According to r²SCAN on r²SCAN+rVV10 geometries, a substrate-free ZrO2 film 6 cation layers thick, cut parallel to the (001) plane of the monoclinic P21/c crystal (2×1 cell, bare, 2 Al_Zr + 1 V_O per 54 Å² cell, dopants in the second cation layer) (remark: the same calculation in r2SCAN+rVV10 missed its lab check; the doped film is only metastable with the dopants in the middle) has a segregation energy from the film's middle (negative if favorable) of -0.385 eV per Al.

At the transition-state theory on RPBE with r²SCAN+rVV10's prefactor level, an isolated Mn adatom on Mo(110) under 3% biaxial compressive strain (remark: not checked against measurements) shows a rate per path of hopping in the easiest direction (25 °C) of 1.3e+08 s⁻¹, a rate per path of hopping in the easiest direction (100 °C) of 9.2e+08 s⁻¹, a rate per path of hopping in the easiest direction (250 °C) of 8.6e+09 s⁻¹ and a rate per path of hopping in the easiest direction (400 °C) of 2.9e+10 s⁻¹.

According to rev-vdW-DF2, the band of the rock of CH3 bonded to N (mixed with the antisymmetric N-C stretch of CH3 bonded to N; the 3rd highest in wavenumber of 3 such; 6 modes per cell) at the reacting site after the step N-H* + Hf(NMe2)4 → N-Hf(NMe2)3* + HNMe2 on NH2/H-terminated AlN(10-10) (one NH2 on each surface Al, one H on each surface N) (0.9 nm² per periodic cell) (remark: not checked against measurements; the product may have lower forms) has an infrared intensity (per cell, field normal to the surface) of 1.5 km/mol.

At the RPBE//rev-vdW-DF2 level, Al(C2H5)2(dmap) adsorbed on Al-terminated Ni2Al3(10-11) (dmap: 1-dimethylamino-2-propoxide) (remark: the same calculation in rev-vdW-DF2 missed its lab check) shows an adsorption energy (negative if bound) of -0.29 eV and a formation energy (against Al(s), CH4(g), H2O(g), NH3(g) and H2(g)) of 7.48 eV.

According to HSE06, interstitial O near SiO2 on Si-strained Si0.5Ge0.5(001) (distance to interface 1 = 2.4 Å, in a-SiO2, CN(Si) = 2 at q = 0, CN(Si) = 2 at q = -2) (remark: one site in one model; the defect moves or rebonds away from this site) has a net spin moment (charge state 0) of 0.00 μB, a length of the O atom's shortest bond, to Si (charge state 0) of 1.614 Å and an intrinsic atomic orbital (IAO) charge of the O atom (charge state 0) of -0.93 e.

According to CCSD(T)//ωB97X-D3(BJ), the bimolecular gas-phase insertion step GeH2 + SiF4 → GeH2FSiF3 has a reaction enthalpy at 298 K of -55.1 kJ/mol.

According to HSE06 on r²SCAN geometries, an O atom (bonded to 3 Ga; 2.56 Å from the defect) at interstitial H (charge -1; as a hydroxyl; nearest metals Zn at 2.5 Å, Ga at 2.6 Å, Ga at 2.6 Å, Zn at 2.7 Å and Zn at 2.9 Å) in amorphous Ga-Zn oxide (Ga:Zn = 1:1) (remark: such values missed their lab check; a learned potential made the glass; metals trap two of the electrons) has a quadrupole coupling C_Q of ¹⁷O of 6.38 MHz.

At the PBE0-D3(BJ)/SMD//B3LYP-D4 with 12 explicit outer waters level, the aqueous equilibrium [Fe(H2O)6]³⁺ + C7H6N2 ⇌ [Fe(C7H6N2)(H2O)5]³⁺ + H2O (ligand, in any protonation state: benzimidazole) (remark: the same calculation in ωB97M-V/SMD missed its lab check; the method's mean absolute error on like measurements is 3.3 log units) shows a log10 of the binding constant at 25 °C of 5.5.

At the r²SCAN+rVV10 level, the reaction H2O → OH* + H* (dissociative adsorption) on Au(111) surface, no adsorbates or surface termination groups (in-plane supercell area 1.16 nm²) (remark: not checked against measurements) shows an adsorption energy before reaction (negative if bound) of -0.33 eV, a reaction energy (from the separated reactants to the product) of 1.25 eV and a reaction energy (from the separated reactants to the product, at the best site found) of 0.98 eV.

At the PBEsol on HSE06 geometries level, a pair made of oxygen-site nitrogen and oxygen-site nitrogen (N_O–N_O) in tetragonal GeO2 (charge -1, spin 1/2, about C1 symmetry, nucleus: N with 3 Ge at 1.90 to 1.92 Å, part of the defect and with the most spin) shows an isotropic ¹⁴N hyperfine coupling a of 19.5 MHz, an axial ¹⁴N hyperfine coupling b (A∥ = a + 2b) of 30.8 MHz, a quadrupole coupling eQVzz/h of ¹⁴N of 1.69 MHz and a net spin on the atom (in its Voronoi cell) of 0.647 electrons.

At the RPBE//rev-vdW-DF2 level, CHOH adsorbed on Rh(211) precovered with 9.4 CO per nm² (1.07 nm² cell) (remark: the same calculation in rev-vdW-DF2 missed its lab check on clean surfaces) shows a formation energy (against CH4(g), H2O(g) and H2(g)) of 2.37 eV.

At the r²SCAN level, an O atom (bonded to 4 In; 2.96 Å from the defect) at an O vacancy (charge +2; the missing O was bonded to 3 In; nearest metals In at 2.0 Å, In at 2.1 Å, In at 2.2 Å, In at 3.4 Å and In at 3.6 Å) in amorphous In2O3 (a-In2O3) (remark: not checked against measurements; a learned potential made the glass; without the cell's charged background, about 0.2 eV higher per unit of positive charge; with the core hole its sign may differ) shows an initial-state O 1s binding-energy shift (relative to its element's mean in the defect-free film) of -0.03 eV and an initial-state O 1s binding-energy shift (relative to the same atom without the defect) of 0.14 eV.

At the PBE0-D3(BJ)/SMD//B3LYP-D4 with 12 explicit outer waters level, the substitution of Br⁻ for H2O in [NiBr(H2O)5]⁺ to form [NiBr2(H2O)4] in aqueous solution (remark: the same calculation in ωB97M-V/SMD missed its lab check; the method's mean absolute error on like measurements is 3.3 log units) shows a log10 of the binding constant at 25 °C of -1.7.

At the HISS level, a Se vacancy plus one Cl atom near the interface of amorphous HfO2 on monolayer WSe2 (1.6 Å inside the WSe2 monolayer, measured from interface 1) (remark: one site in one model; its depth differs with its charge; not checked against measurements) shows a binding energy (positive if bound) relative to a free Cl atom (charge -1 before and after) of 3.06 eV, a binding energy (positive if bound) relative to a free Cl atom (charge -2 before and after) of 3.66 eV and a binding energy (positive if bound) relative to a free Cl atom (Fermi level at the CBM of monolayer WSe2) of 3.66 eV.

According to rev-vdW-DF2//r²SCAN+rVV10, the etch step (*O)2HfF2 + HF(g) + H2O(g) → (*O)HfF3 + *OH + H2O(g) (HF breaking the Hf-O back bond, with H2O as the proton's relay; once the site has reacted with 1 HF; Hf in place of the reacting Si atom; the site also has a dative bond to *OH) on hydroxylated (101) face of α-cristobalite (SiO2) bearing 4.9 Q³ silanols per nm² (A_cell = 1.63 nm²) (remark: not checked against measurements; the path runs on past a lower adduct) has a reaction energy (from the separated reactants to the separated products) of -0.49 eV, a reaction energy (from the separated reactants to the adsorbed products, before desorption) of -0.98 eV and a desorption energy of the gaseous product of 0.49 eV.

According to HSE06 ΔSCF on r²SCAN+rVV10 geometries, a surface Ge atom (bonded to 3 Ge, and to P of the adsorbate; 0.7 Å below the adsorbate-free surface's top heavy atom) beside intact adsorbed PH3 on bare Ge(100), with buckled dimers (p(2×2)) (coverage 0.78 per nm²) (remark: its lab check passed, but had no case like this; a 3p hole stands in for the 3d one) has a core-level Ge 3d5/2 binding energy (from the vacuum level of the adsorbate-free surface, calibrated to one measured line) of 34.17 eV and a core-level Ge 3d5/2 binding-energy shift (relative to the substrate's own line) of 0.35 eV.

At the rev-vdW-DF2 level, the dissociation of adsorbed Al(CH3)2Cp into adsorbed Al(CH3)Cp and adsorbed CH3 on Al/Ru-terminated RuAl(110) (remark: this method missed its lab check; no saddle was found on the path) shows an energy of the proposed path's top relative to the gas-phase reactant of -3.03 eV.

According to HSE06 on r²SCAN geometries, 4H-SiC (P63mc) with a substitutional V concentration of 3.0×10²¹/cm³ (6.25% of Si lattice sites) (periodic array of neutral dopants, site beside 4 C (quasi-cubic), at the undoped r2SCAN lattice, no spin-orbit coupling) (remark: not checked against measurements) has a dopant scattering potential for electrons (rms matrix element times cell volume, between states 1.18 Å⁻¹ apart and 0.00 eV from the band edge) of 21 eV Å³.

According to HSE06, magnesium-site rhenium (Re_Mg) in ordered Mg0.5Zn0.5Se [P-4m2, no. 115] (ordered phase of the alloy) (remark: spin-orbit coupling matters here, and is left out; less sure for a partly filled d or f shell; a charge may not be stable; the host's gap may be too narrow) has a transition level above valence band (+3/+2) of 0.15 eV and a transition level below conduction band (+3/+2) of 2.80 eV.

At the r²SCAN+rVV10 level, the reaction Ga-O + HCl → Ga-Cl + H-O of one molecule with one Ga-O bond in non-crystalline Ga2O3 (one bond selected for low TS and product energies, r = 1.79 Å, CN(attacked Ga) = 4 O, CN(leaving O) = 2 Ga, angle at the leaving atom 103°) (remark: this method missed its lab check on reaction energies; a learned potential made the glass; other bonds change too; the search is unsure in glasses with a metal; the molecule falls apart with no barrier; the attacked bond doesn't fully break) shows a free energy of reaction (each gas at 1 bar, 25 °C) of -1.10 eV, a free energy of reaction (each gas at 1 bar, 400 °C) of -0.53 eV and a free energy of reaction (each gas at 1 bar, 900 °C) of 0.20 eV.

At the harmonic transition-state theory on RPBE//rev-vdW-DF2 level, the elementary step MoF5* → MoF4* + F* on the Si termination of Mo3Si(110) at 17.7 nm⁻² Mo precoverage (slab cell with a surface area of 1.35 nm²) (remark: may be too fast, as any rise to the separated fragments isn't counted; further bonds break past the saddle) shows a log10 of the reaction probability per collision from the gas (300 °C) of 0.0.

At the r²SCAN level, substitutional B on the Si sublattice with added H, near the interface of HfO2/SiO2 on Si0.75Ge0.25(001) with the in-plane lattice constant of Si (depth 7.3 Å in Si0.75Ge0.25 from interface 1, upper Si0.75Ge0.25(001)/SiO2 interface) (remark: one site in one model; not checked against measurements) shows a binding energy (positive if bound) relative to interstitial H 6.6 Å into the Si0.75Ge0.25 (Fermi level at the VBM of Si0.75Ge0.25) of 0.85 eV, a binding energy (positive if bound) relative to interstitial H 6.6 Å into the Si0.75Ge0.25 (Fermi level at mid-gap of Si0.75Ge0.25) of 0.85 eV and a binding energy (positive if bound) relative to interstitial H 6.6 Å into the Si0.75Ge0.25 (Fermi level at the CBM of Si0.75Ge0.25) of 0.30 eV.

At the HSE06 level, a pair made of the beryllium vacancy and oxygen-site fluorine (V_Be–F_O) in bromellite (BeO) (lowest formation energy configuration for each q) (remark: the spin is unsure; not checked against measurements) shows a lowest principal value of the elastic dipole (positive if it expands the crystal) (charge +1, Fermi level at the valence band top) of 0.7 eV, a middle principal value of the elastic dipole (positive if it expands the crystal) (charge +1, Fermi level at the valence band top) of 3.5 eV and a highest principal value of the elastic dipole (positive if it expands the crystal) (charge +1, Fermi level at the valence band top) of 7.9 eV.

According to HSE06, oxygen interstitial near the heterointerface of an amorphous Al2O3 film on amorphous SiO2 (5.6 Å from interface 1 on the a-SiO2 side, q = +1: 1 O + 1 Si neighbours, q = -2: 2 Si neighbours) (remark: one site in one model; not converged with the cell's size; this method missed its lab check; includes rebonding) has a mass-weighted displacement ΔQ between the charge states (0/-2) of 12.8 amu^½ Å.

At the PBEsol level, Ti ad-cluster of 2 atoms on Ag(111) (most favorable adsorption geometry found, cluster unreacted with the surface) (remark: the same calculation in r2SCAN+rVV10 missed its lab check) shows a binding energy per atom against isolated adatoms (positive if bound) of 0.74 eV, an energy to detach one atom as an isolated adatom of 1.49 eV, an energy per atom relative to the bulk metal of 1.99 eV and a binding energy per atom against free atoms (positive if bound) of 3.83 eV.

At the ωB97M-V//ωB97X-D3(BJ) level, the gas-phase dissociation MgCp2(NH3)⁺ → MgCp(NH3) + Cp⁺ (remark: not checked against measurements) shows a dissociation energy at 0 K of 4.68 eV.

At the RPBE on r²SCAN+rVV10 geometries level, a shorted capacitor of tetragonal (P4mm) PbZr0.5Ti0.5O3 (001) between O-ended RuO2(101) electrodes (11 cation planes thick, ending in (Zr,Ti)O2, ordered alloy, rutile RuO2 strained to fit the film, abrupt single-domain model) (remark: the same calculation in r2SCAN+rVV10 missed its lab check; the electrode is strained by up to 5.5%; an electrode reconstructed; sensitive to spin; includes any change in the interface's bonding) shows a change in the electron barrier on polarization switching (pointing away from the electrode minus toward it) of 1.09 eV.

According to rev-vdW-DF2, O in a subsurface interstitial site below the Si-terminated (10-11) face of MoSi2 in its hexagonal form (O coverage 9.8 atoms/nm² (7 per cell), most weakly bound atom at its most stable subsurface site within 2.15 Å of the surface, the rest staying adsorbed) (remark: the layer reconstructs the surface, and other reconstructions may be lower; a whole plane shifted sideways, so it may depend on the slab's size; metastable, as a structure with a displaced host atom lies lower) has a largest displacement of a host atom (in the cell, from all its O atoms together) of 2.09 Å and a strain energy of the host lattice (in the cell, from all its O atoms together) of 6.10 eV.

At the PBEsol on HSE06 geometries level, an O vacancy (charge 0; 0.6 Å into the amorphous SiO2 from the interface; nearest its centre are Si at 1.3 Å, Hf at 1.9 Å and O at 2.1 Å) in a stack of layer of (001)-oriented m-HfO2 with an amorphous SiO2 underlayer (remark: atoms' shifts narrowly missed their lab check; one small model of the interface) shows an initial-state O 1s binding-energy shift caused by the defect (one atom 2.8 Å from the defect's centre, the lower in value of 2 sorts there) of -0.10 eV, an initial-state O 1s binding-energy shift caused by the defect (mean over 2 atoms 2.8 Å from the defect's centre, the higher in value of 2 sorts there) of 0.15 eV, an initial-state Si 2p binding-energy shift caused by the defect (one atom 3.1 Å from the defect's centre) of 0.06 eV, an initial-state O 1s binding-energy shift caused by the defect (one atom 3.6 Å from the defect's centre) of 0.05 eV, an initial-state Hf 4f binding-energy shift caused by the defect (one atom 3.6 Å from the defect's centre) of -0.13 eV and an initial-state Si 2p binding-energy shift caused by the defect (one atom 3.7 Å from the defect's centre) of -0.05 eV.

At the r²SCAN+rVV10 level, a 2-atom Mg cluster on monolayer h-BN (lowest form found, unreacted with the surface) (remark: this method missed its lab check) shows a binding energy per atom against isolated adatoms (positive if bound) of 0.07 eV, an energy to detach one atom as an isolated adatom of 0.14 eV, an energy per atom relative to the bulk metal of 1.61 eV and a binding energy per atom against free atoms (positive if bound) of 0.21 eV.

At the ωB97M-V/SMD//B3LYP-D4 level, the aqueous cleavage of the Si-O bond of Si(OSi(OH)3)2F-OSi(OH)3 (a cluster model of SiO2) by OH⁻ (with 3 extra explicit water molecules and 1 M etchant, via an associative route) (remark: this method missed its lab check; no saddle was found, so a constrained structure stands in for it) shows a Gibbs energy of the first transition state relative to the separated reactants (Si-O forms, 25 °C) of 3.8 kJ/mol.

At the TASK level, interstitial O near the interface of SiO2 on GaN(1-100) (0.7 Å into the amorphous SiO2 from interface 1, bonded to 2 Ga + 1 Si at charge +2, bonded to 1 Ga + 1 Si at charge -2) (remark: one site in one model; the same calculation in HSE06 missed its lab check) shows an effective correlation energy U (charge -1) of 0.44 eV.